Calculated properties

compound  space group  system  experiment  method  calculated band-gap energy [eV]
La3YS6  P3m1  -  -  HSE06 hybrid DFT  3.04
K$_3$LuV$_2$O$_8$  P$\bar{3}$m1  -  -  DSH  7.32
Sr$_2$TeI$_2$  P$\bar{3}$m1  -  -  rVV10  2.58
CoPd3  P4/mmm  +2% biaxial strain in the (001) plane  -  HSE06 hybrid DFT  0.00
BaCa$_2$O$_3$  Immm  on the lattice of BaSr2O3  -  HLE17  3.47
hexagonal molybdenum ditelluride  -  +1% biaxial strain in the (0001) plane  unstrained MoTe2 (2H, P63/mmc): band gap = 1.0 eV  r²SCAN+rVV10  0.81
AlBNP  Pmc2$_1$  -  -  SCAN  1.13
BaGaBO$_3$F$_2$  P6$_3$/m  on the lattice of BaAlBO3F2  -  r²SCAN+D4  6.19